[PET-OMat-S (machine-learned potential)] Zr7CN6 (C2/m), neutral N vacancy (site 2 of 3), 42-atom cell, from the pure elements: ΔE_f = 3.12 eV